First-principles data

| Formula | Space group | Case | Theory | Isotropic surface stress f (tensile positive) [N/m] |
|---|---|---|---|---|
| Fe3Co2Al3 | R3m | (11-20) surface, ending in Fe3Co2Al3 over Fe3Co2Al3 | r²SCAN | 1.1 |
| Co2GaGe2(01-11) surface | P-3m1 | outermost layer Ge, subsurface Co | r²SCAN | 2.6 |